First-principles data

Crystal	Case	Functional	Remark	Bader charge of Hf (ground state) [e]	Bader charge of Hf (with the core hole, counting its charge) [e]	Adsorbate's gain of Bader electrons with the core hole (which overstates the charge transfer)
hydroxyl-covered monoclinic HfO2(-111) with OH densities of 2.3 nm⁻² (terminal) and 2.3 nm⁻² (bridging)	Hf atom (in C6H18HfN3; bonded to 3 N, and to 2 O of the surface) of reacted Hf(NMe2)4 (split into C6H18HfN3 (on Hf and O) and C2H7N (with H from the slab, with no bond to the surface)), coverage 0.76 per nm²	r2SCAN on r2SCAN+rVV10 geometries	other products may be lower	2.42	2.45	0.37